{"formula": "3C-SiC", "xc": "non-SCC DFTB (tight binding)", "energy relative to the P63mc (form 1) structure [meV/atom]": -5.37}